{"compound": "MgCN2", "space_group": "P63/mmc", "method": "r²SCAN", "pressure coefficient of the band gap dE_g/dP [meV/GPa]": -16.1, "calculated dE_g/d ln V [eV]": 1.56, "calculated hydrostatic deformation potential of the lowest direct gap (dE/d ln V) [eV]": 0.35, "incompressibility K [GPa]": 96.7}
{"compound": "monoclinic SrY₄S₅", "space_group": "C2/m", "method": "r²SCAN", "elastic constant C46 [GPa]": -24.3}
{"compound": "tetragonal Ti₃Si", "space_group": "I4̄", "method": "r²SCAN", "bulk modulus B_0 [GPa]": 130}
{"compound": "rhombohedral Ag₇CrF₁₂", "space_group": "R3̄", "method": "r2SCAN+U", "density of states at the Fermi level [per eV per atom]": 0.29}
{"compound": "ThCr2Si2-type PrNi₂As₂", "method": "r²SCAN", "average QTAIM atomic volume of Pr [Å^3]": 19.8, "average QTAIM atomic volume of Ni [Å^3]": 12.8, "average QTAIM atomic volume of As [Å^3]": 19.5}
{"compound": "cubic SrNi₃P₃", "space_group": "Pm3̄n", "method": "r²SCAN", "⟨ε_2^inter⟩ (800–2500 nm)": 41}
{"compound": "Th2N2Se", "space_group": "P63/mmc", "method": "r²SCAN", "enthalpy of formation [eV per atom]": -2.2}
{"compound": "rhombohedral K₂Cd(CO₃)₂", "space_group": "R3̄m", "method": "HSE06", "calculated E_gap [eV]": 4.6}
{"compound": "LaCuTeS", "space_group": "P21/c", "method": "r2SCAN shifted to the HSE06 gap", "calculated absorption onset relative to the band gap [eV]": 0.04, "threshold energy for direct absorption of 10 per micrometer [eV]": 2.27, "α at 589 nm (direct transitions only) [per μm]": 5.3, "ideal solar conversion efficiency of a 0.5 micron thick PV cell without phonon-assisted absorption [%]": 29.8}
{"compound": "monoclinic CuIn₅Te₈", "space_group": "C2", "method": "r2SCAN+rVV10", "elastic constant C11 [GPa]": 59.7, "elastic constant C12 [GPa]": 23.6, "elastic constant C13 [GPa]": 9.8, "elastic constant C22 [GPa]": 42.9, "elastic constant C23 [GPa]": 23.0, "elastic constant C33 [GPa]": 59.2}
{"compound": "tetragonal BaPb₃Br₄F₄", "space_group": "P4mm", "method": "r²SCAN", "enthalpy of formation [eV per atom]": -2.2}
{"compound": "orthorhombic Y₃Mg₂Ir₂PdZn", "space_group": "Amm2", "method": "r²SCAN", "volume per atom [Å^3/atom]": 20}